{"formula": "Ti7Sn", "sg": "I4/mmm, No. 139", "xc": "HISS", "magnetization M [μB per atom]": 0.4}
{"formula": "Na2TlNbO4", "sg": "I-42m, No. 121", "case": "-1% biaxial strain in the (110) plane", "xc": "GGA-PBEsol", "conduction-band effective mass [mₑ]": 0.64}
{"formula": "PdPtMnTe6", "sg": "P312", "xc": "MACE-MPA-0 (machine-learned potential)", "C44 [GPa]": 12.32, "Poisson's ratio (Hill)": 0.326, "longitudinal sound speed in the polycrystalline material [km s⁻¹]": 2.800, "transverse sound velocity v_t of the polycrystalline aggregate [km s⁻¹]": 1.422, "elastic Debye temperature θ_D [K]": 159.6}
{"formula": "CuTiNS", "sg": "R-3m", "case": "at 4 GPa", "xc": "r²SCAN", "V/N [Å³/atom]": 12}
{"formula": "C10H8Br2F2N2Pd", "sg": "P-1, No. 2", "case": "at 1 GPa", "xc": "DFT-LDA", "remark": "doubtful", "direction-averaged hole mass m_h (harmonic mean) [mₑ]": 2.401}
{"formula": "Sr2CuO2I", "sg": "R-3m, No. 166", "case": "-2.4% biaxial strain in the (0001) plane", "xc": "HSE", "a [Å]": 3.988, "c [Å]": 30.47, "ρ [g/cm³]": 4.720, "avg. NN distance r_NN [Å]": 2.283, "minimum first-shell distance around Sr [Å]": 2.404, "longest center-to-vertex distance in the Sr coordination polyhedron [Å]": 2.404}
{"formula": "Ta2MoSe4Te2", "sg": "P3m1, No. 156", "case": "+4.5% biaxial strain in the (0001) plane, other dimensions held", "xc": "MVS", "electronic density of states near the Fermi level (within about 0.2 eV) [states/eV per atom]": 0.685}
{"formula": "CsPbBr3", "sg": "Cmcm, No. 63", "case": "-2% uniaxial strain along [100]", "xc": "r²SCAN", "strain energy E_s [meV/atom]": 1.081, "uniaxial stress σ (positive in tension) [GPa]": -0.424}
{"formula": "AlSiO3", "sg": "P-31m", "case": "+1.5% biaxial strain in the (0001) plane, other dimensions held", "xc": "vdW-DF2", "conduction-band effective mass [mₑ]": 0.45}
{"formula": "WGe2", "sg": "I4/mmm, No. 139", "case": "+2.4% biaxial strain in the (110) plane", "xc": "optB88-vdW", "theoretical E_g [eV]": 0.0}
{"formula": "Pb2LaNbO6", "sg": "C2/m", "xc": "M06-SX", "optical absorption threshold at 10 per micron [eV]": 4.437, "reflectivity R(λ = 589 nm) [%]": 16.82, "optical constant n at 589 nm": 2.390, "Im(ñ) at 589 nm": 0.000, "optical constant n at 193 nm": 2.490, "Im(ñ) at 193 nm": 1.553}
{"formula": "Ta5Co4Mo", "sg": "P4/mmm", "xc": "HISS", "remark": "without LO-TO splitting", "ω_max(Γ) [cm^-1]": 274}